Calculated properties

Q: What does HSE06 + SOC give for hole-type charge carriers in orthorhombic Mg3TiO2(BO3)2 (Pmc21) (remark: The holes are so heavy that they may hop rather than move in bands, which the calculation assumes)?
A: The S at carrier concentration 1e+18 cm⁻³ and T = 900 K is 849 μV K⁻¹, the S at carrier concentration 1e+19 cm⁻³ and T = 900 K is 650 μV K⁻¹, the S at carrier concentration 1e+20 cm⁻³ and T = 900 K is 452 μV K⁻¹ and the S at carrier concentration 1e+21 cm⁻³ and T = 900 K is 251 μV K⁻¹.